When Y4SbP2Se in #10 is calculated with MACE-MPA-0 (machine-learned potential), the incompressibility is 76 GPa.